Computed values

molybdenum phosphide (MoP) in P$\bar{6}$m2, isolated 0.65 nm thick (11$\bar{2}$0) slab, slab of 4 atomic layers, ordered H adlayer (5.6 atoms/nm²) on the top surface
functional: RPBE on rescaled r²SCAN geometries
remark: functionals differ widely on its moments
max. site magnetic moment: 0.27 μ_B
algebraically smallest magnetic moment on any atom (largest moment defined as positive): -0.01 μ_B
net magnetic moment per 9-atom cell (sum of atomic moments): 0.31 μ_B

beryllium selenide (BeSe) in F$\bar{4}$3m, mode I cleavage on (100), split across an interplanar gap of 1.29 Å, exposing selenium on one face and beryllium on the opposite face
functional: r2SCAN
maximum atomic moment m$_{max}$ at a rigid cleavage opening of 1.9 Å: 0.15 μ_B
maximum atomic moment m$_{max}$ at a rigid cleavage opening of 2.6 Å: 0.22 μ_B
maximum atomic moment m$_{max}$ at a rigid cleavage opening of 3.6 Å: 0.24 μ_B

gallium nitride (GaN) in P6$_{3}$mc, cleavage along a (10$\bar{1}$0) plane decorated with H interstitials, B4 structure, planar density of hydrogen atoms 12.09/nm², equivalent to 2 in each primitive cell of the plane, zero net cell charge, atomic layers 1.84 Å apart at the cleavage plane, each half ending in Ga and N
functional: r2SCAN
remark: the guests' form in the crystal is probably only metastable
maximum atomic moment m$_{max}$ at a rigid cleavage opening of 1.4 Å: 0.16 μ_B
maximum atomic moment m$_{max}$ at a rigid cleavage opening of 2.2 Å: 0.23 μ_B
maximum local magnetic moment at large rigid separation: 0.24 μ_B

PbTe in Fm-3m, cleavage on the (111) plane, cut between atomic planes 1.89 Å apart, with Te outermost on one side and Pb on the other
functional: r2SCAN
remark: may depend on the slab's thickness
maximum local magnetic moment at large rigid separation: 0.24 μ_B